Simulation summary

| formula | space group | system | method | result |
|---|---|---|---|---|
| ordered Sn0.2Ge0.8 | No. 88 | substitutional Ga impurity at the Sn site, 1 out of 6 | HSE06 | electronic density of states near the Fermi level (within about 0.4 eV) 0.134 states/eV per atom |
| LaYPd2 | No. 123 | substitutional Pt impurity at the Pd site, 1 out of 16 | r2SCAN | energy of substitution -0.84 eV |